Simulation summary

Sr2Nb2O7 (space group C2/m), neutral Nb vacancy, 33-atom cell by HSE => mean outward shift of the defect site's first shell of neighbours -0.184 Å, largest shift of a host atom 1.053 Å
GaW2Si3 (space group P4mm), neutral W vacancy defect (next to 1 Ga and 9 Si), 24-atom cell by r²SCAN => mean outward shift of the defect site's first shell of neighbours -0.006 Å, largest shift of a host atom 0.079 Å
MnZr3Sc3Sb2 (space group P-62m), neutral Sb vacancy defect, 27-atom cell by r²SCAN => mean outward shift of the defect site's first shell of neighbours 0.007 Å, largest shift of a host atom 0.113 Å
MoTiSiC3 (space group P3m1), neutral C vacancy defect (site 2 of 6), 48-atom cell by r²SCAN => mean outward shift of the defect site's first shell of neighbours -0.166 Å, largest shift of a host atom 0.200 Å
HgCuAgGeSe4 (space group I-4), neutral Cu vacancy defect, 32-atom cell by r²SCAN => mean outward shift of the defect site's first shell of neighbours -0.103 Å, largest shift of a host atom 0.200 Å
Zn3MgSi2O8 (space group C2), neutral Zn vacancy defect (site 2 of 2), 28-atom cell by r²SCAN => mean outward shift of the defect site's first shell of neighbours 0.144 Å, largest shift of a host atom 0.330 Å
InAg2Au3 (space group Pmmn), neutral Ag vacancy defect, 24-atom cell by r²SCAN => mean outward shift of the defect site's first shell of neighbours -0.049 Å, largest shift of a host atom 0.161 Å
PtSeTe (space group P2_1/m), neutral Pt vacancy defect, 24-atom cell by GGA-PBEsol => mean outward shift of the defect site's first shell of neighbours 0.053 Å, largest shift of a host atom 0.274 Å
TlAsSe3 (space group P21), neutral As vacancy, 40-atom cell by r²SCAN => mean outward shift of the defect site's first shell of neighbours -0.688 Å, largest shift of a host atom 2.166 Å
ordered GaSe0.375S0.625 (space group P1), neutral Ga vacancy defect (site 1 of 8), 32-atom cell by r2SCAN+D3(BJ) => mean outward shift of the defect site's first shell of neighbours 0.027 Å, largest shift of a host atom 0.722 Å
Al6Ga2Ru (space group P31m), neutral Ru-on-Al antisite defect (13-fold site), 27-atom cell by r²SCAN => mean outward shift of the defect site's first shell of neighbours -0.077 Å, largest shift of a host atom 0.245 Å
Pt12FeHf3 (space group P4/mmm), neutral Pt-on-Hf antisite defect (site 1 of 2), 32-atom cell by r²SCAN => mean outward shift of the defect site's first shell of neighbours 0.009 Å, largest shift of a host atom 0.085 Å
SnSc2Mg (space group P4/mmm), neutral Sc-on-Sn antisite defect, 32-atom cell by r²SCAN => mean outward shift of the defect site's first shell of neighbours -0.004 Å, largest shift of a host atom 0.056 Å
Ga4PdIr2Ba (space group R-3m), neutral Ga vacancy defect (10-fold site), 32-atom cell by r²SCAN => mean outward shift of the defect site's first shell of neighbours -0.053 Å, largest shift of a host atom 0.147 Å
TaNb4VN6 (space group R3), neutral V-on-Ta antisite, 48-atom cell by r²SCAN => mean outward shift of the defect site's first shell of neighbours -0.025 Å, largest shift of a host atom 0.034 Å
HfRuPdGa (space group I-4m2), neutral Ga vacancy, 32-atom cell by r²SCAN => mean outward shift of the defect site's first shell of neighbours -0.026 Å, largest shift of a host atom 0.161 Å